DFT results

Compound	Case	Functional	Remark	Result
orthorhombic Hf$_{0.5}$Zr$_{0.5}$O$_2$(100) slab supported on non-crystalline Al$_2$O$_3$	Al atom (bonded to 6 O at 1.88 to 2.13 Å; 4.5 Å into the amorphous Al2O3 from the interface) in a stack	HSE06 ΔSCF	atoms' shifts narrowly missed their lab check; one small model of the interface; the alloy is an ordered stand-in; the frozen core made Al's shifts 12% off in test molecules	ΔE$_B$(Al 2p) referenced to the average line position inside the a-Al$_2$O$_3$ layer 0.55 eV
amorphous Si$_3$N$_4$ capped with amorphous Al$_2$O$_3$	Al atom (bonded to 4 O at 1.76 to 1.78 Å; 5.1 Å into the amorphous Al2O3 from the interface) in a stack	r²SCAN ΔSCF on HSE06 geometries	atoms' shifts narrowly missed their lab check; one small model of the interface; the frozen core made Al's shifts 12% off in test molecules	ΔE$_B$(Al 2p) referenced to the average line position inside the a-Al$_2$O$_3$ layer -0.04 eV
Al$_2$O$_3$/cation-terminated In$_{0.5}$Ga$_{0.5}$As(001)	Al atom (bonded to 6 O at 1.84 to 2.25 Å; 3.1 Å into the amorphous Al2O3 from the interface) in a stack	PBEsol ΔSCF on HSE06 geometries	atoms' shifts narrowly missed their lab check; one small model of the interface; the alloy is an ordered stand-in; the frozen core made Al's shifts 12% off in test molecules	ΔE$_B$(Al 2p) referenced to the average line position inside the a-Al$_2$O$_3$ layer -0.06 eV; initial-state contribution to the Al 2p core-level shift relative to the mean line inside the amorphous Al$_2$O$_3$ 0.14 eV; final-state part of the Al 2p CLS (vs. a-Al$_2$O$_3$ interior mean) -0.20 eV
wurtzite AlN	Ga–vacancy complex (Ga$_{Al}$–V$_{N}$), charge +1, atom: Al with 3 N at 1.86 to 1.87 Å, 2.0 Å from the defect	HSE06 ΔSCF on r²SCAN geometries	such values missed their lab check, which had only other elements	Al 2p core-electron binding energy shift (ΔCEBE) relative to the pristine lattice 0.86 eV
amorphous InGaZnO$_4$ capped with amorphous Al$_2$O$_3$	Al atom (bonded to 3 O at 1.72 to 1.77 Å and 1 N at 1.87 Å; bonded to the added N; 0.5 Å into the amorphous Al2O3 from the interface) at an O vacancy with added NH (charge +2; 1.4 Å into the amorphous InGaZnO4 from the interface) in a stack	HSE06 ΔSCF	atoms' shifts narrowly missed their lab check; one small model of the interface; includes a wider rearrangement of the stack; the passivant doesn't stay bonded at the defect; the frozen core made Al's shifts 12% off in test molecules	E$_B$ − ⟨E$_B$⟩ for Al 2p (average taken inside the amorphous Al$_2$O$_3$ without the defect) 0.42 eV
TiN(001)/a-Al$_2$O$_3$/TiN(001) MIM structure with 5.2 added oxygen atoms per nm²	Al atom (bonded to 5 O at 1.76 to 2.00 Å; 2.2 Å from the defect's centre; 4.0 Å into the amorphous Al2O3 from the electrode's outer plane) at an O vacancy (3.9 Å into the amorphous Al2O3 from the electrode's outer plane) in a stack	r²SCAN ΔSCF	atoms' shifts narrowly missed their lab check; one small model of the interface; the stack has a lower, rebuilt form; the shift's zero is unsure by a few tenths of an eV; the frozen core made Al's shifts 12% off in test molecules	Al 2p binding energy shift with respect to the average in defect-free amorphous Al$_2$O$_3$ at 3–5.5 Å from the metal 0.08 eV
Al$_2$O$_3$ on arsenic-terminated (001) GaAs	Al atom (bonded to 6 O at 1.84 to 2.03 Å; 6.1 Å into the amorphous Al2O3 from the interface) in a stack	HSE06 ΔSCF	atoms' shifts narrowly missed their lab check; one small model of the interface; the frozen core made Al's shifts 12% off in test molecules	ΔE$_B$(Al 2p) referenced to the average line position inside the a-Al$_2$O$_3$ layer -0.04 eV
amorphous SiO$_2$ capped with amorphous Al$_2$O$_3$	Al atom (bonded to 4 O at 1.70 to 1.93 Å; 2.6 Å from the defect's centre; 3.0 Å into the amorphous Al2O3 from the interface) at an O vacancy (charge +2; 0.6 Å into the amorphous Al2O3 from the interface) in a stack	r²SCAN ΔSCF on HSE06 geometries	atoms' shifts narrowly missed their lab check; one small model of the interface; the frozen core made Al's shifts 12% off in test molecules	Al 2p CLS vs. the same atom with the defect absent 2.04 eV